Compound  Case  Functional  Remark  Length of the O–Si bond [Å]  H···A hydrogen-bond length (accepted from O) [Å]
a-SiO2 with 2.1 OSiMe3/nm² and 2.1 OH/nm²  surface O atom (bonded to Si; accepting an H bond from O; 3.5 Å below the adsorbate-free surface's top heavy atom) beside reacted 1,3-dimethylimidazol-2-ylidene (turned into C5H9N2 (with H from the slab, with no bond to the surface)), adsorbed at an areal density of 0.69/nm²  r2SCAN+rVV10  one small patch, and a learned potential made the glass; the surface is metastable, as it has a lower form; other products may be lower  1.56  1.38